First-principles data

Ti at the Σ5 (001) twist grain boundary in fcc Rh, substituting for Rh, 1.38 solute atoms per nm² / r²SCAN / min. Ti-Rh interatomic distance, d<sub>min</sub> 2.60 Å / Bader charge on the titanium solute 1.56 e / additional expansion perpendicular to the boundary plane vs. the clean boundary 0.00 Å